DFT results

Q: What does SOGGA give for barium bismuth sulfide (Ba4Bi2S) (space group I4/mmm)?
A: The orientationally averaged effective hole mass (harmonic average) is 0.406 m0.

Task: estimate the r2SCAN+rVV10 result for AcSCl(110) surface (space group F-43m) (7.4 Å film).
Answer: theoretical smallest direct gap 3.542 eV

Q: What does EAM (force field) give for ordered Mo0.25W0.75 (space group Fm-3m)?
A: The Debye temperature derived from elastic moduli is 389.6 K.

Task: estimate the DFT (r2SCAN) result for Sn substituting for V in B2 VRu (space group Pm-3m) (1 in 16).
Answer: substitutional energy 0.27 eV

Task: estimate the MACE-MPA-0 (machine-learned potential) result for the neutral In_Sn defect in Y-In-Sn compound Y2In5Sn (space group Pbam) (32-atom cell, from the pure elements).
Answer: energy of formation 0.05 eV

Q: What does EV93 give for the neutral V_O defect (next to 2 Zr) in barium zirconium titanium oxide (Ba3Zr2TiO9) (space group P-3m1) (30-atom cell) (remark: doubtful: the moment doesn't fit the electron count, so bands are partly filled on this k-mesh)?
A: The total spin moment ms of the cell is 1.823 μB and the maximum spin magnetic moment on a single atom is 0.298 μB.

Task: estimate the rVV10 result for the neutral W_Nb defect (site 2 of 2) in niobium tungsten sulfide (NbWS4) (space group R3m) (36-atom cell).
Answer: density of states within about 0.4 eV of the Fermi energy 0.351 states/eV per atom

Q: What does MS0 give for a (10-10)-oriented surface of Ir-Pt compound IrPt2 (space group P-3m1) (16.7 Å film)?
A: The density of states within about 0.2 eV of the Fermi energy is 1.416 states/eV per atom.